DFT results

## orthorhombic CoCu3 (Pmm2, No. 25)
EAM (force field) results
volume: 11.8 Å³ per atom

## monoclinic AgCuSe3Sn (Cm, No. 8), uniaxial [100] strain of +0.75%
PBEsol results
volume: 24.9 Å³ per atom